DFT results

O vacancy with added NH near the interface of amorphous HfO2 on amorphous In2O3, 1.3 Å from interface 1 on the amorphous In2O3 side
functional: HSE06 hybrid DFT
remark: one site in one model; the glass itself may hold the carrier; the passivant doesn't stay bonded at the defect; includes a wider rearrangement of the stack; this method missed its lab check
(+4/0) charge transition level above the a-In2O3 VBM: 1.89 eV